{"compound": "In4AlP5", "space_group": "I-4m2", "method": "HSE06", "heat of formation [eV per atom]": -0.4}
{"compound": "Ni8CoFeMn10", "space_group": "I4/m, no. 87", "method": "PBEsol", "heat of formation [eV per atom]": 0.1}
{"compound": "WTa2", "space_group": "I4/mmm, no. 139", "method": "PBEsol", "heat of formation [eV per atom]": -0.1}
{"compound": "In4AuBa2Ge3", "space_group": "P-4m2, no. 115", "method": "PBEsol", "heat of formation [eV per atom]": -0.4}
{"compound": "Zn3CrZr4", "space_group": "P4/mmm, no. 123", "method": "MACE-MPA-0 (machine-learned potential)", "heat of formation [eV per atom]": -0.2}
{"compound": "Au2TaNbZr", "space_group": "Cmcm, no. 63", "method": "PBEsol", "heat of formation [eV per atom]": -0.3}
{"compound": "CuGdO2", "space_group": "R-3m, no. 166", "method": "PBEsol", "heat of formation [eV per atom]": -2.3}
{"compound": "InNi2La", "space_group": "R-3m, no. 166", "method": "SevenNet-0 (machine-learned potential)", "heat of formation [eV per atom]": -0.4}
{"compound": "Zr4Mo4SiGe3", "space_group": "Pm", "method": "r2SCAN+SOC", "remark": "doubtful: it includes the strain energy of another functional's geometry", "heat of formation [eV per atom]": -0.7}
{"compound": "InAuHf", "space_group": "Cmcm, no. 63", "method": "HSE06", "remark": "doubtful: it includes the strain energy of another functional's geometry", "heat of formation [eV per atom]": -0.4}
{"compound": "Ca3SiO", "space_group": "Imma, no. 74", "method": "MS1", "heat of formation [eV per atom]": -1.5}
{"compound": "Bi2Ni4Sb2As3P", "space_group": "P1, no. 1", "method": "PET-OMat-S (machine-learned potential)", "heat of formation [eV per atom]": -0.1}